Relaxed structures from a DFT study of a Ga vacancy near the interface of Al2O3 on As-terminated In0.5Ga0.5As(001)

They can include metastable forms and reference structures, such as a clean host or a free molecule. Learned potentials proposed many of the starting structures, and made any amorphous part.

A periodic cell (Al58As56Ga23H4In24O81, charge +3), relaxed in r2SCAN:
246
Lattice="11.849 0 0 0 11.7451 0 -0.5169 -0.4714 31.2563" pbc="T T T"
As 7.95 2.103 0.195
As 4.12 4.743 0.173
As 8.064 7.799 0.227
As 10.559 4.89 0.394
H 5.23 5.755 0.423
As 0.616 6.521 0.496
As 3.383 9.535 0.579
As 9.554 9.738 0.609
In 5.702 2.939 1.629
In 5.707 8.78 1.57
As 2.518 11.597 1.622
Ga 8.413 0.016 1.666
Ga 2.577 5.74 1.853
Ga 8.913 6.003 1.874
In 11.634 8.626 1.874
In 11.36 3.11 2.051
As 4.118 1.266 3.043
As 7.34 4.415 3.107
As 4.147 7.199 3.132
As 9.97 1.267 3.173
As 7.232 10.184 3.188
As 1.467 4.162 3.344
As 1.387 10.157 3.286
As 10.114 7.301 3.524
Ga 8.624 2.849 4.635
Ga 2.822 2.691 4.741
In 5.686 5.74 4.69
Ga 2.845 8.644 4.688
In 5.671 11.622 4.706
In 11.711 5.689 4.847
Ga 8.628 8.756 4.79
In 11.6 11.629 4.754
As 7.292 1.37 6.112
As 1.403 1.307 6.185
As 4.161 4.207 6.152
As 10.005 4.234 6.163
As 1.455 7.237 6.18
As 7.255 7.239 6.162
As 4.109 10.147 6.172
As 10.022 10.172 6.215
Ga 8.662 -0.085 7.638
Ga 2.78 5.707 7.62
Ga 8.646 5.759 7.622
In 5.738 2.788 7.695
In 11.642 2.798 7.661
In 5.703 8.695 7.697
In 11.648 8.666 7.677
Ga 2.749 11.58 7.682
As 4.132 1.298 9.122
As 10.044 1.325 9.094
As 1.399 4.284 9.083
As 7.316 4.301 9.113
As 4.116 7.162 9.086
As 10.021 7.193 9.097
As 1.396 10.128 9.134
As 7.323 10.186 9.101
Ga 8.705 2.82 10.547
In 5.745 -0.138 10.646
In 11.64 -0.134 10.595
Ga 2.765 2.804 10.556
In 5.689 5.734 10.618
In 11.608 5.706 10.582
Ga 2.756 8.606 10.576
Ga 8.678 8.705 10.584
As 1.378 1.383 12.008
As 7.356 1.407 12.036
As 1.352 7.166 12.026
As 7.295 7.226 12.025
As 4.171 10.033 12.008
As 4.113 4.227 12.073
As 10.065 4.197 12.063
As 10.063 10.151 12.06
Ga 2.783 -0.169 13.317
Ga 8.649 5.704 13.419
Ga 8.749 -0.026 13.497
Ga 2.664 5.66 13.502
In -0.199 8.65 13.542
In -0.174 2.783 13.629
In 5.783 2.833 13.587
In 5.741 8.629 13.633
As 4.13 1.227 14.8
As 1.422 10.247 14.835
As 9.961 7.125 14.884
As 7.405 10.268 14.902
As 3.998 7.094 14.953
As 7.316 4.409 15.067
As 10.122 1.321 15.152
As 1.388 4.237 15.154
Ga 2.84 8.844 16.289
Ga 8.778 8.773 16.319
In 5.617 -0.215 16.39
Ga 2.774 2.501 16.419
Ga 8.699 2.911 16.468
In 11.524 5.771 16.492
In -0.101 -0.247 16.639
In 5.517 5.699 16.597
As 0.748 7.959 17.507
As 6.576 7.962 17.499
H 8.428 0.307 17.74
As 2.118 0.569 17.805
As 7.324 1.348 17.774
As 4.573 3.467 17.765
As 10.632 9.445 17.936
As 4.659 9.586 17.878
As 9.993 4.472 18.232
H 1.075 7.668 18.959
Al 3.009 3.961 19.412
O 9.611 -0.267 19.737
O 1.409 4.655 19.755
O 6.885 5.877 19.806
Al -0.174 3.745 19.874
Al 8.64 5.68 19.933
Al 6.932 7.836 19.882
O -0.002 1.956 19.994
Al 1.578 1.063 20.094
Al 7.482 1.735 20.196
O 6.934 9.613 20.169
O 4.52 0.377 20.312
O 8.781 7.457 20.372
Al 10.417 1.012 20.503
O 3.836 5.162 20.534
Al 8.327 10.655 20.504
O 9.154 2.291 20.566
Al 5.626 10.836 20.6
Al 4.519 1.995 20.731
O 2.744 2.523 20.696
O 6.124 2.798 20.732
Al 5.488 5.741 20.857
O 7.132 0.162 20.962
Al 2.151 5.845 21.019
O 5.476 7.512 21.066
O 1.159 -0.067 21.343
O 2.648 7.536 21.34
O 11.156 3.875 21.61
O 8.758 4.912 21.558
O 0.411 6.367 21.607
Al 9.842 8.226 21.623
O -0.301 8.893 21.773
Al 4.157 8.343 21.932
O 9.113 9.838 21.865
Al 9.37 3.297 22.038
O 4.727 10.067 22.004
O 10.537 0.637 22.289
Al 1.096 7.876 22.29
O 6.257 5.127 22.402
Al 0.639 10.401 22.352
O 4.413 2.649 22.524
Al 6.189 3.326 22.481
O 2.068 4.806 22.51
Al 2.696 3.183 22.611
O 7.808 2.55 22.685
Al 0.255 4.952 22.651
Al 7.964 5.837 22.862
O 9.232 7.156 22.967
O 1.973 9.426 22.956
Al 9.74 10.812 23.191
Al -0.355 1.753 23.306
O 1.214 2.542 23.267
O 4.13 7.734 23.646
Al 4.761 10.992 23.581
O 10.181 2.9 23.707
O 5.841 0.752 23.778
O 11.385 10.56 23.838
O 8.463 -0.019 23.988
Al 7.472 1.435 23.995
O 1.249 7.382 24.01
O 3.441 0.575 24.298
O 6.092 3.205 24.341
O 8.374 4.804 24.321
O -0.397 5.209 24.337
O 7.059 6.877 24.327
O 6.133 9.989 24.33
Al 4.618 1.977 24.44
Al 2.655 8.558 24.446
O 9.037 9.375 24.514
Al 8.776 7.656 24.622
O 3.18 3.215 24.696
Al 5.351 7.179 24.769
O 3.77 9.976 24.825
O 0.26 1.126 24.861
Al 9.995 4.25 24.863
Al 7.721 10.402 24.914
Al 6.669 4.772 25.02
Al 1.604 2.267 25.188
O 4.995 5.497 25.23
Al 0.697 6.321 25.263
Al -0.135 11.291 25.4
O 7.894 1.686 25.765
Al 3.517 4.627 25.755
Al 3.028 11.342 25.788
O 2.223 5.745 25.964
O 9.519 7.004 26.009
Al 5.37 9.822 25.953
O 1.323 10.555 26.081
O 2.484 8.246 26.212
O 4.933 1.997 26.275
O 0.922 3.378 26.318
O 5.359 8.081 26.309
O 10.341 0.13 26.417
O 9.864 3.477 26.439
Al 9.5 1.705 26.57
O 7.151 10.201 26.561
O 2.421 1.07 26.703
Al 6.566 2.435 26.661
O 6.825 4.205 26.687
O 0.231 7.236 26.739
O 4.512 11.071 26.852
Al 1.018 8.994 27.004
Al 10.312 7.811 27.343
O 3.582 3.939 27.428
O 11.111 9.458 27.375
Al 2.233 6.858 27.476
Al 3.634 2.148 27.56
Al 1.078 3.706 27.991
Al 5.203 7.651 28.043
Al 10.655 11.068 28.025
O 3.891 6.487 28.242
Al 7.765 10.01 28.201
O 6.898 2.047 28.331
O 9.356 1.954 28.347
Al 9.698 3.721 28.268
Al 6.793 4.91 28.291
O 8.6 8.452 28.256
O 6.627 6.654 28.44
Al 1.723 0.629 28.518
O 1.775 8.395 28.55
O 1.564 5.439 28.574
Al 4.79 11.213 28.604
O 0.16 0.042 28.724
O 11.331 4.134 28.727
O 9.038 11.152 28.693
O 2.008 2.375 28.753
O 8.484 4.941 28.756
O 10.365 6.79 28.838
O 4.652 9.169 28.797
O 4.505 1.338 28.917
Al 3.784 4.859 28.976
O 2.917 11.104 28.982
O 6.576 11.135 28.973
Al 7.984 0.827 29.126
Al 8.466 6.856 29.102
O 5.505 4.118 29.209
Al -0.101 5.781 29.347
Al 2.951 9.377 29.442
Al 5.745 2.359 29.661
H 9.481 9.46 30.438

A periodic cell (Al58As56Ga23H4In24O81, charge +1), relaxed in r2SCAN:
246
Lattice="11.849 0 0 0 11.7451 0 -0.5169 -0.4714 31.2563" pbc="T T T"
As 7.918 2.077 0.237
As 4.133 4.748 0.199
As 8.132 7.774 0.23
As 3.244 8.913 0.339
As 10.6 4.835 0.411
H 5.255 5.76 0.403
As 0.636 6.5 0.511
As 9.591 9.735 0.627
As 2.656 11.062 1.252
In 5.647 8.72 1.456
Ga 8.411 0.002 1.717
In 5.668 2.963 1.812
Ga 2.617 5.791 1.901
Ga 8.967 5.968 1.873
In 11.622 8.579 1.916
In 11.549 3.038 2.007
As 3.963 1.414 3.047
As 7.39 4.452 3.122
As 10.007 1.308 3.165
As 4.175 7.242 3.212
As 1.444 10.105 3.161
As 7.109 10.207 3.158
As 1.492 4.244 3.432
As 10.07 7.308 3.548
In 5.576 0.062 4.605
Ga 8.659 2.878 4.637
In 11.723 11.665 4.64
In 5.737 5.783 4.716
Ga 2.821 8.693 4.699
Ga 8.596 8.839 4.748
Ga 2.978 2.835 4.793
In 11.705 5.746 4.868
As 1.458 1.379 6.15
As 7.299 1.392 6.098
As 4.132 10.226 6.143
As 10.072 10.249 6.139
As 10.02 4.272 6.19
As 1.451 7.285 6.227
As 7.288 7.304 6.181
As 4.197 4.351 6.268
Ga 2.758 -0.113 7.646
Ga 8.698 -0.038 7.59
In 11.679 2.816 7.63
Ga 8.666 5.809 7.627
In 5.77 2.826 7.685
Ga 2.789 5.804 7.681
In 11.633 8.733 7.651
In 5.707 8.774 7.663
As 4.143 1.346 9.119
As 10.06 1.373 9.088
As 1.409 4.317 9.095
As 7.334 4.344 9.126
As 4.138 7.262 9.12
As 10.036 7.252 9.11
As 1.4 10.184 9.126
As 7.357 10.234 9.084
Ga 8.725 2.863 10.542
In 5.765 -0.092 10.612
In 11.649 -0.085 10.581
Ga 2.778 2.845 10.552
In 11.62 5.746 10.569
In 5.699 5.785 10.605
Ga 2.759 8.682 10.579
Ga 8.687 8.753 10.577
As 1.388 1.423 12.015
As 7.37 1.444 12.035
As 1.361 7.211 12.025
As 7.306 7.268 12.032
As 4.186 10.098 12.012
As 10.077 4.246 12.071
As 4.123 4.279 12.077
As 10.077 10.197 12.066
Ga 2.792 -0.122 13.321
Ga 8.656 5.746 13.421
Ga 8.759 0.013 13.494
Ga 2.67 5.709 13.498
In -0.19 8.687 13.535
In -0.165 2.825 13.622
In 5.793 2.872 13.571
In 5.745 8.673 13.619
As 4.141 1.271 14.806
As 1.436 10.279 14.841
As 9.972 7.162 14.896
As 7.415 10.301 14.905
As 4.005 7.141 14.959
As 7.323 4.442 15.071
As 10.132 1.362 15.155
As 1.396 4.278 15.159
Ga 8.79 8.81 16.324
Ga 2.846 8.879 16.303
In 5.626 -0.184 16.384
Ga 2.784 2.547 16.416
Ga 8.704 2.942 16.467
In 11.529 5.802 16.5
In -0.092 -0.211 16.631
In 5.522 5.732 16.587
As 0.753 7.991 17.522
As 6.588 7.987 17.505
H 8.434 0.336 17.74
As 2.122 0.614 17.803
As 7.329 1.377 17.772
As 4.584 3.501 17.768
As 10.644 9.484 17.946
As 4.683 9.62 17.895
As 9.996 4.493 18.246
H 1.079 7.701 18.974
Al 3.004 3.939 19.415
O 9.596 -0.254 19.754
O 1.406 4.639 19.753
O 6.888 5.863 19.806
Al -0.182 3.743 19.879
Al 6.933 7.825 19.883
O -0.016 1.956 20
Al 8.64 5.673 19.959
Al 1.563 1.062 20.092
Al 7.47 1.732 20.194
O 6.936 9.597 20.189
O 4.494 0.361 20.332
O 8.777 7.453 20.381
Al 10.405 1.02 20.524
O 3.828 5.14 20.546
Al 8.317 10.654 20.515
O 9.139 2.299 20.574
Al 5.607 10.815 20.581
O 2.73 2.51 20.703
O 6.104 2.783 20.736
Al 4.5 1.975 20.758
O 7.11 0.156 20.945
Al 5.484 5.721 20.851
Al 2.144 5.823 21.019
O 5.468 7.493 21.046
O 1.136 -0.089 21.319
O 2.647 7.518 21.322
O 11.14 3.872 21.614
O 8.739 4.918 21.593
O 0.402 6.36 21.579
Al 9.842 8.224 21.627
O -0.303 8.887 21.763
Al 4.157 8.321 21.92
O 9.117 9.84 21.87
O 4.725 10.042 22
Al 9.352 3.298 22.053
O 10.522 0.658 22.307
Al 1.095 7.868 22.263
O 6.235 5.113 22.401
Al 0.632 10.393 22.351
O 4.395 2.639 22.531
Al 6.172 3.317 22.479
O 2.037 4.786 22.512
Al 2.679 3.171 22.642
Al 0.226 4.966 22.646
O 7.793 2.546 22.692
Al 7.932 5.859 22.893
O 1.968 9.41 22.941
O 9.271 7.145 22.968
Al 9.725 10.814 23.208
Al -0.382 1.763 23.344
O 1.21 2.499 23.287
O 4.134 7.701 23.625
Al 4.76 10.965 23.582
O 10.155 2.921 23.722
O 5.823 0.731 23.767
O 11.381 10.567 23.831
O 8.443 -0.007 23.989
Al 7.439 1.442 24.014
O 1.262 7.341 23.964
O 7.068 6.98 24.218
O 3.427 0.545 24.296
O 6.08 3.15 24.334
O 11.431 5.203 24.333
O 6.135 9.989 24.342
O 8.324 4.814 24.363
Al 2.661 8.528 24.42
Al 4.602 1.941 24.455
O 9.045 9.404 24.507
Al 8.772 7.686 24.597
O 3.18 3.195 24.703
Al 5.376 7.155 24.738
O 3.769 9.946 24.813
O 0.217 1.128 24.898
Al 9.967 4.261 24.895
Al 7.717 10.415 24.935
Al 6.656 4.656 25.077
Al 1.598 2.232 25.221
O 5.033 5.466 25.227
Al 0.709 6.299 25.235
Al -0.158 11.278 25.415
O 7.863 1.656 25.794
Al 3.531 4.601 25.776
Al 3.018 11.308 25.787
O 2.231 5.717 25.938
O 9.468 6.994 25.987
Al 5.368 9.79 25.962
O 1.313 10.524 26.046
O 2.47 8.206 26.165
O 4.92 1.963 26.287
O 0.924 3.368 26.327
O 5.369 8.041 26.284
O 10.297 0.1 26.415
O 9.846 3.457 26.459
Al 9.476 1.683 26.599
O 7.148 10.174 26.575
O 2.414 1.041 26.697
Al 6.545 2.35 26.749
O 6.805 4.12 26.736
O 0.189 7.225 26.661
O 4.499 11.042 26.849
Al 0.985 8.95 26.939
Al 10.285 7.779 27.322
O 11.082 9.435 27.328
O 3.579 3.912 27.444
Al 2.227 6.825 27.459
Al 3.614 2.116 27.584
Al 1.075 3.684 28.004
Al 5.21 7.604 28.024
Al 10.629 11.028 28.023
O 3.887 6.448 28.206
Al 7.752 9.97 28.227
Al 9.699 3.685 28.316
Al 6.794 4.866 28.331
O 8.597 8.415 28.253
O 9.342 1.925 28.368
O 6.877 1.974 28.401
O 6.622 6.61 28.437
O 1.536 5.428 28.544
O 1.73 8.355 28.464
Al 1.727 0.576 28.572
Al 4.774 11.153 28.615
O 0.151 0.01 28.673
O 11.337 4.093 28.746
O 4.645 9.131 28.737
O 9.023 11.12 28.708
O 2.002 2.334 28.753
O 8.486 4.908 28.769
O 10.375 6.751 28.806
O 4.482 1.288 28.925
Al 3.797 4.839 29.009
O 2.91 11.028 29.009
O 6.554 11.07 29
Al 8.486 6.828 29.138
Al 7.977 0.783 29.208
O 5.5 4.067 29.224
Al -0.106 5.75 29.38
Al 2.929 9.264 29.395
Al 5.708 2.304 29.739
H 9.56 9.481 30.472

A periodic cell (Al58As56Ga23H4In24O81, charge -3), relaxed in r2SCAN:
246
Lattice="11.849 0 0 0 11.7451 0 -0.5169 -0.4714 31.2563" pbc="T T T"
As 4.114 4.272 0.223
As 8.214 7.665 0.248
As 10.589 4.695 0.348
As 7.911 1.952 0.353
H 5.227 5.247 0.534
As 0.66 6.31 0.515
As 9.684 9.605 0.669
In 11.567 2.415 1.262
In 5.751 8.29 1.398
Ga 8.459 11.576 1.741
Ga 9.023 5.817 1.823
In 5.696 2.679 1.863
Ga 2.609 5.427 1.875
In 11.789 8.476 1.907
As 3.965 1.062 2.947
As 1.664 10.095 2.964
As 10.055 1.176 3.108
As 7.39 4.304 3.101
As 7.088 9.961 3.092
As 1.29 3.782 3.153
As 4.1 7.002 3.195
As 10.144 7.164 3.483
In 11.749 11.361 4.447
Ga 8.684 2.694 4.534
Ga 2.853 2.549 4.57
Ga 2.698 8.544 4.564
In 5.564 11.538 4.555
In 11.717 5.427 4.65
In 5.699 5.587 4.671
Ga 8.593 8.626 4.666
As 7.287 1.205 6.012
As 1.402 1.132 6.056
As 4.111 4.076 6.111
As 10.007 4.101 6.125
As 1.404 7.024 6.084
As 7.269 7.113 6.132
As 4.082 9.996 6.1
As 10.049 10.076 6.056
In 11.67 2.625 7.511
Ga 2.766 5.589 7.534
Ga 8.656 5.635 7.547
In 11.611 8.516 7.497
Ga 8.685 11.539 7.494
In 5.726 2.638 7.557
In 5.689 8.59 7.591
Ga 2.732 11.451 7.555
As 10.037 1.221 9.015
As 1.382 4.144 9.01
As 7.287 4.172 9.035
As 4.096 7.07 9.029
As 10.012 7.101 9.044
As 1.355 9.99 9.029
As 7.329 10.082 9.017
As 4.107 1.191 9.052
Ga 2.755 2.704 10.476
Ga 8.696 2.722 10.451
In 5.677 5.634 10.52
In 11.611 5.598 10.472
Ga 2.73 8.522 10.481
Ga 8.664 8.616 10.497
In 5.747 11.522 10.527
In 11.635 11.504 10.483
As 1.351 1.295 11.948
As 4.147 9.981 11.927
As 7.338 1.329 11.974
As 10.045 4.124 11.991
As 4.092 4.154 12.022
As 1.332 7.072 11.959
As 7.271 7.144 11.964
As 10.042 10.086 12.001
Ga 2.777 11.524 13.259
Ga 8.734 -0.083 13.434
Ga 2.646 5.595 13.446
Ga 8.641 5.637 13.35
In -0.214 8.578 13.448
In 5.777 2.774 13.518
In 5.721 8.592 13.533
In -0.197 2.724 13.556
As 4.116 1.194 14.764
As 9.935 7.081 14.828
As 1.385 10.194 14.759
As 3.972 7.081 14.876
As 7.378 10.23 14.854
As 7.298 4.376 15.019
As 10.081 1.298 15.12
As 1.348 4.188 15.112
Ga 2.828 8.835 16.215
Ga 8.743 8.728 16.266
In 5.612 -0.23 16.36
Ga 2.769 2.481 16.396
Ga 8.66 2.896 16.459
In 5.5 5.722 16.517
In 11.494 5.751 16.458
In -0.12 11.473 16.566
As 0.719 7.954 17.463
As 6.559 7.963 17.509
As 4.536 3.567 17.693
H 8.388 0.335 17.799
As 2.072 0.531 17.751
As 7.277 1.373 17.813
As 4.617 9.573 17.823
As 10.593 9.434 17.869
As 9.969 4.556 18.285
H 1.025 7.657 18.918
Al 3.034 4.035 19.416
O 9.674 -0.144 19.754
O 1.432 4.756 19.767
O 0.008 2.074 19.943
Al -0.147 3.858 19.9
O 6.897 5.981 19.86
Al 6.929 7.936 19.915
Al 1.57 1.139 20.029
Al 8.65 5.797 20.024
O 6.971 9.727 20.156
Al 7.463 1.838 20.256
O 4.6 0.435 20.364
O 2.787 2.514 20.413
O 8.784 7.583 20.421
Al 10.431 1.166 20.529
O 3.845 5.256 20.534
Al 8.393 10.76 20.505
O 9.133 2.433 20.567
Al 5.713 10.934 20.722
Al 4.458 2.041 20.836
O 6.077 2.854 20.771
Al 5.486 5.849 20.903
O 7.208 0.25 21.018
Al 2.158 5.937 21.036
O 5.462 7.626 21.085
O 1.13 0.015 21.287
O 2.652 7.624 21.365
O 11.181 3.956 21.635
O 0.402 6.481 21.597
O 8.767 5.058 21.658
Al 9.862 8.344 21.685
O -0.29 9.009 21.801
O 9.145 9.973 21.892
Al 4.143 8.439 22.015
Al 9.355 3.414 22.08
O 4.796 10.139 22.062
O 10.538 0.883 22.304
Al 1.099 7.982 22.332
O 6.241 5.223 22.425
Al 0.643 10.531 22.387
O 4.335 2.841 22.512
Al 6.156 3.423 22.516
O 2.043 4.953 22.551
O 7.803 2.681 22.705
Al 0.217 5.098 22.677
O 1.988 9.532 22.946
Al 7.935 5.992 22.981
O 9.312 7.269 23.015
Al 2.773 3.481 23.077
Al 9.72 10.949 23.259
Al -0.383 1.972 23.372
O 1.259 2.682 23.415
Al 4.818 11.113 23.625
O 5.898 0.907 23.745
O 10.13 3.107 23.739
O 4.098 7.815 23.7
O 11.381 10.781 23.836
O 1.178 7.511 24.05
O 8.499 0.171 24.065
Al 7.483 1.623 24.099
O 3.561 0.644 24.18
O 7.097 7.193 24.186
O 11.429 5.306 24.348
O 6.112 3.254 24.36
O 6.165 10.196 24.418
O 8.309 4.962 24.467
Al 2.571 8.741 24.538
O 9.045 9.574 24.52
Al 4.659 2.044 24.581
Al 8.809 7.851 24.641
O 3.302 3.433 24.801
Al 5.399 7.276 24.763
O 3.811 10.076 24.839
O 0.07 1.37 24.954
Al 9.975 4.384 24.991
Al 7.74 10.596 25.024
Al 6.676 4.696 25.208
Al 1.506 2.417 25.344
O 5.13 5.588 25.308
Al 0.711 6.361 25.304
Al -0.141 -0.269 25.476
Al 3.022 -0.232 25.708
O 1.398 10.698 25.74
O 7.894 1.743 25.911
O 2.309 5.905 25.871
Al 3.611 4.805 26.035
O 9.582 7.161 25.99
Al 5.344 9.943 26.041
O 5.405 8.187 26.267
O 2.309 8.471 26.273
O 2.488 1.342 26.366
O 4.978 2.03 26.369
O 0.91 3.619 26.393
O 9.862 3.549 26.536
O 7.141 10.325 26.638
O 10.467 0.243 26.667
Al 9.535 1.766 26.747
O 6.798 4.146 26.842
Al 6.574 2.38 26.93
O 0.24 6.95 26.893
O 4.373 11.148 26.952
Al 1.182 9.599 27.283
Al 2.123 7.027 27.429
Al 10.492 7.808 27.361
O 11.173 9.47 27.399
O 3.442 3.92 27.604
Al 3.499 2.097 27.655
O 3.906 6.467 27.85
Al 5.225 7.641 27.98
Al 1.216 3.707 28.093
O 0.874 11.195 28.148
O 8.579 8.499 28.309
Al 7.803 10.068 28.272
Al 6.775 4.929 28.431
O 6.638 6.673 28.407
Al 10.873 11.125 28.365
O 9.337 2.055 28.488
Al 9.755 3.792 28.463
O 6.872 2.085 28.596
O 1.812 8.499 28.593
O 1.698 5.483 28.692
O 4.767 9.19 28.69
Al 4.789 11.201 28.739
O 9.067 11.22 28.711
O 1.93 2.145 28.755
O -0.412 4.178 28.761
O 8.496 5.012 28.781
O 10.397 6.833 28.887
O 4.469 1.332 28.959
Al 8.502 6.906 29.118
O 6.588 11.158 29.057
Al 3.663 5.189 29.178
Al 7.999 0.832 29.31
O 5.448 4.21 29.311
Al 1.674 0.415 29.425
Al -0.026 5.833 29.362
Al 3.151 9.131 29.587
O 3.145 10.953 29.566
Al 5.58 2.431 29.844
H 9.542 9.384 30.49
As -0.169 -0.024 30.886
As 3.349 7.238 31.003

A periodic cell (Al58As56Ga23H4In24O81, charge -3), relaxed in r2SCAN:
246
Lattice="11.849 0 0 0 11.7451 0 -0.5169 -0.4714 31.2563" pbc="T T T"
As 4.102 4.4 0.097
As 8.214 7.64 0.241
As 7.878 2.001 0.305
As 3.642 8.46 0.331
As 10.589 4.765 0.365
H 5.167 5.437 0.397
As 0.654 6.377 0.518
As 9.56 9.661 0.62
In 11.538 2.475 1.305
In 5.919 8.29 1.498
Ga 2.595 5.378 1.836
Ga 8.408 11.635 1.798
In 5.752 2.79 1.892
Ga 9.061 5.869 1.901
In 11.659 8.568 1.856
As 1.355 10.595 2.473
Ga 2.972 8.894 2.652
As 4.034 1.151 2.938
As 10.03 1.227 3.14
As 4.218 6.848 3.121
As 1.279 3.816 3.172
As 7.395 4.41 3.166
As 7.118 10.01 3.194
As 10.197 7.22 3.542
In 11.735 11.424 4.535
Ga 2.88 2.596 4.571
Ga 8.691 2.76 4.575
Ga 8.649 8.696 4.718
In 5.528 11.574 4.672
In -0.005 5.54 4.78
In 5.745 5.63 4.857
As 7.321 1.247 6.035
As 1.633 7.196 5.959
As 3.936 9.958 5.983
As 1.445 1.187 6.082
As 10.042 4.175 6.123
As 10.112 10.083 6.142
As 4.098 4.098 6.172
As 7.305 7.221 6.211
In 11.692 2.682 7.524
Ga 2.704 5.679 7.524
In -0.09 8.458 7.47
In 5.616 8.746 7.545
Ga 2.828 11.463 7.537
Ga 8.717 11.576 7.533
In 5.752 2.662 7.593
Ga 8.696 5.69 7.585
As 10.071 1.266 9.036
As 1.404 4.184 9.038
As 4.12 7.119 9.015
As 1.399 10.032 9.03
As 7.337 10.115 9.028
As 4.129 1.227 9.085
As 7.315 4.214 9.053
As 10.07 7.155 9.053
Ga 2.778 2.741 10.495
Ga 8.72 2.758 10.47
In 11.629 5.63 10.496
In 5.688 5.686 10.51
Ga 2.762 8.558 10.479
Ga 8.69 8.65 10.494
In 11.67 11.524 10.48
In 5.77 11.552 10.549
As 1.376 1.316 11.962
As 7.364 1.356 11.997
As 4.117 4.197 12.034
As 10.065 4.154 12.021
As 1.362 7.106 11.976
As 7.298 7.17 11.967
As 4.171 10.004 11.953
As 10.068 10.117 12.009
Ga 2.794 11.543 13.275
Ga 8.761 -0.064 13.445
Ga 8.652 5.665 13.365
In 5.789 2.801 13.521
Ga 2.668 5.624 13.459
In -0.192 8.605 13.457
In 5.744 8.6 13.543
In -0.17 2.738 13.564
As 4.13 1.215 14.78
As 9.958 7.102 14.843
As 1.414 10.208 14.791
As 3.999 7.085 14.911
As 7.406 10.235 14.864
As 7.312 4.388 15.037
As 10.115 1.308 15.133
As 1.375 4.2 15.13
Ga 2.848 8.834 16.246
In 5.628 -0.234 16.348
Ga 8.772 8.743 16.285
Ga 2.776 2.484 16.413
Ga 8.686 2.902 16.448
In 11.512 5.758 16.46
In 5.519 5.708 16.552
In -0.096 11.479 16.59
As 0.739 7.952 17.489
As 6.577 7.961 17.517
H 8.41 0.325 17.765
As 2.092 0.55 17.795
As 7.302 1.363 17.781
As 4.54 3.532 17.753
As 10.621 9.437 17.901
As 4.65 9.584 17.851
As 9.971 4.545 18.274
H 1.045 7.646 18.943
Al 3.009 4.014 19.44
O 9.642 -0.179 19.75
O 1.411 4.735 19.773
Al -0.169 3.829 19.891
O 6.885 5.95 19.857
Al 6.922 7.901 19.916
O -0.002 2.042 19.971
Al 8.64 5.763 20.009
Al 1.564 1.119 20.075
Al 7.476 1.8 20.208
O 6.959 9.683 20.17
O 4.569 0.419 20.323
O 8.776 7.544 20.423
Al 10.417 1.121 20.522
Al 8.365 10.726 20.511
O 9.136 2.397 20.556
O 2.755 2.531 20.556
O 3.83 5.229 20.556
O 6.112 2.843 20.734
Al 5.669 10.895 20.658
Al 4.492 2.035 20.763
Al 5.477 5.816 20.903
O 7.17 0.222 20.98
Al 2.14 5.909 21.054
O 5.456 7.588 21.099
O 1.117 -0.024 21.311
O 2.641 7.589 21.395
O 11.156 3.946 21.619
O 8.748 5.022 21.643
O 0.398 6.451 21.634
Al 9.848 8.307 21.686
O -0.304 8.966 21.835
O 9.13 9.935 21.891
Al 4.138 8.398 22.026
O 4.767 10.107 22.029
Al 9.352 3.386 22.059
O 10.503 0.811 22.297
O 6.24 5.191 22.425
Al 1.091 7.943 22.374
Al 0.635 10.489 22.404
O 4.39 2.753 22.487
Al 6.18 3.386 22.485
O 2.027 4.87 22.536
O 7.812 2.633 22.695
Al 0.211 5.047 22.68
Al 2.739 3.323 22.874
Al 7.928 5.957 22.966
O 9.284 7.233 23.016
O 1.968 9.491 22.981
O 1.232 2.566 23.328
Al 9.718 10.907 23.251
Al 11.437 1.891 23.36
Al 4.816 11.056 23.594
O 5.906 0.834 23.738
O 10.136 3.065 23.715
O 4.092 7.786 23.719
O 11.373 10.754 23.849
O 8.485 0.11 24.056
O 3.552 0.586 24.131
Al 7.482 1.567 24.073
O 1.189 7.462 24.096
O 7.084 7.124 24.244
O 6.103 3.22 24.327
O 8.316 4.916 24.436
O -0.404 5.263 24.36
O 6.151 10.104 24.389
Al 4.654 1.994 24.487
O 9.04 9.516 24.525
Al 2.557 8.705 24.575
O 3.244 3.349 24.668
Al 8.807 7.794 24.655
Al 5.377 7.246 24.796
O 3.807 10.037 24.835
O 0.055 1.349 24.961
Al 9.976 4.344 24.961
Al 7.721 10.531 24.998
Al 6.666 4.677 25.153
Al 1.517 2.388 25.261
O 5.095 5.541 25.282
Al 0.741 6.295 25.347
Al -0.139 -0.296 25.483
Al 3.018 -0.267 25.677
O 1.398 10.653 25.728
O 7.886 1.718 25.872
Al 3.57 4.695 25.85
O 2.373 5.913 25.929
O 9.605 7.105 25.992
Al 5.325 9.905 26.02
O 2.473 1.309 26.313
O 4.965 1.983 26.286
O 0.945 3.624 26.309
O 5.334 8.148 26.321
O 2.317 8.45 26.329
O 9.857 3.51 26.503
O 10.435 0.203 26.64
O 7.11 10.284 26.613
Al 9.512 1.727 26.714
O 6.797 4.131 26.79
Al 6.552 2.362 26.865
O 0.261 6.894 26.937
O 4.364 11.108 26.938
Al 1.172 9.581 27.301
Al 10.504 7.768 27.361
O 11.167 9.434 27.399
O 3.532 3.893 27.453
Al 2.134 7.015 27.507
Al 3.51 2.069 27.567
Al 1.104 3.669 28.031
Al 5.184 7.663 28.059
O 0.831 11.202 28.107
O 3.848 6.525 28.186
O 8.545 8.478 28.29
Al 7.775 10.049 28.25
Al 10.838 11.12 28.341
Al 9.697 3.769 28.399
Al 6.752 4.926 28.369
O 6.601 6.667 28.415
O 9.312 2.034 28.452
O 6.863 2.051 28.525
O 1.928 2.184 28.669
O 11.368 4.155 28.719
O 8.464 4.999 28.746
O 1.682 5.359 28.678
O 1.789 8.5 28.653
Al 4.764 11.215 28.72
O 9.035 11.202 28.68
O 4.684 9.18 28.808
O 4.468 1.35 28.897
O 10.369 6.807 28.887
Al 3.631 4.92 28.998
O 6.56 11.139 29.031
Al 8.479 6.891 29.1
O 5.438 4.166 29.229
Al 7.983 0.823 29.276
Al 1.616 0.476 29.358
Al -0.06 5.788 29.366
O 3.084 11.069 29.483
Al 3.044 9.283 29.657
Al 5.601 2.404 29.798
H 9.453 9.415 30.447
As -0.249 0.112 30.791
